First-principles data

With HISS, we obtain for O substituting for C (next to 3 Hf and 3 W) in Hf2WTiC4 (R3m) (1 in 16) a density of states N(E) averaged over approximately EF ± 0.4 eV of 0.146 states/eV per atom.
Calculations on the neutral point defect V_La (next to 1 Al and 6 Sn) in La4AlSn3 (Pmm2, #25) (32-atom cell) with DFT (PBEsol) yield a density of states N(E) averaged over approximately EF ± 0.4 eV of 0.850 states/eV per atom.